TiSiC2 (R3m), 12 GPa; PBEsol (remark: without LO-TO splitting); ω_max(Γ) 810 1/cm
BaHSCl (P63mc); PBEsol; formation enthalpy -1.57 eV atom⁻¹
PtAg (P-3m1), constrained to the AuAg lattice; PBEsol; phonon contribution to the basal-plane electrical resistivity at room temperature 11.65 μΩ-cm; phonon-induced electrical resistivity in the c direction at room temperature 15.07 μΩ-cm; e-ph coupling constant 0.399; electronic mean free path at room temperature 8.906 nm
NbTi2Mo3 (Amm2); PBEsol; lowest optical-branch frequency at the BZ center (negative for an imaginary mode) 137.1 1/cm; e-ph coupling constant 0.900; electronic mean free path at room temperature 2.913 nm
MgCoSb (F-43m); LDA; average DOS within approximately ±0.4 eV of the Fermi level 0.891 states/eV per atom
Al2TeS4 (C2/m); r2SCAN+D3(BJ)-ATM+SOC; average volume per atom 23.6 Å³/atom
TiTaAl2 (P2/m); PBEsol+DMFT; largest persistent d-electron local moment in the paramagnet 0.263 μ_B; largest equal-time local magnetic moment of any d shell 1.632 μ_B; effective mass enhancement 1.160
Sc2TeS (P63/mmc), -3.6% isotropic strain within the (0001) plane; WC; calculated bandgap 0.00 eV
Ga5Al3Sb8 (P3m1); r2SCAN; ρ_calc 5.011 g/cm³; mean nearest-neighbour (NN) spacing 2.660 Å; lattice parameter along the a axis 4.335 Å; lattice parameter c 28.58 Å; average distance from the Sb site to its 4 nearest neighbors 2.663 Å
Mn3ZnS2Te2 (Pm); BLYP+U; net magnetization 0.00 μB per atom
Ga7PAs6 (I-4m2); PBEsol; formation enthalpy -0.32 eV atom⁻¹
InAl2P2As (I-4m2); GFN1-xTB (tight binding) (remark: without LO-TO splitting); ω_max(Γ) 389 1/cm
YP5 (P21/m); MACE-MPA-0 (machine-learned potential); lowest optical-branch frequency at the BZ center (negative for an imaginary mode) 88.77 1/cm
Ta2VMnCo2 (C2/m); MACE-MPA-0 (machine-learned potential); Hill-averaged shear modulus GH 78.34 GPa; Hill-averaged Young's modulus 207.6 GPa; VRH Poisson's ratio 0.325; isotropic aggregate VP 4.981 km s⁻¹; vt (polycrystal) 2.536 km s⁻¹; elastic-constant Debye temperature TD 357.0 K
Ru3RhAl4 (Cmmm); LDA; average DOS within approximately ±0.2 eV of the Fermi level 0.657 states/eV per atom
TaRuCu4 (F-43m); MACE-MPA-0 (machine-learned potential); formation enthalpy -0.02 eV atom⁻¹
CoPdCu2N (P4/mmm), -4.5% biaxial strain in the (001) plane; AM05 (remark: doubtful); energy difference ΔE with respect to the unstrained lattice 52.81 meV atom⁻¹
MoRu3 (Pmmn); PBEsol; e-ph coupling constant 0.637; electronic mean free path at room temperature 3.939 nm
RbLiCdS2 (I-4m2); M06-SX; calculated min. direct gap 3.165 eV
CoPS (P213); LDA (remark: doubtful: it includes the strain energy of another functional's geometry); formation enthalpy -0.77 eV atom⁻¹
In2Al2SbAs3 (P-4m2), +0.75% uniaxial strain parallel to [001]; HSE06; calculated min. direct gap 0.988 eV; energy difference ΔE with respect to the unstrained lattice 0.283 meV atom⁻¹; σ (uniaxial, tension positive) 0.449 GPa
CsCuCdSe2 (Cmme); r2SCAN; static εr 9.7
SrIn4AgPd2 (Immm); PBEsol; calculated bandgap 0.00 eV
TiNbO4 (I-4m2); vdW-DF2; net magnetization 0.12 μB per atom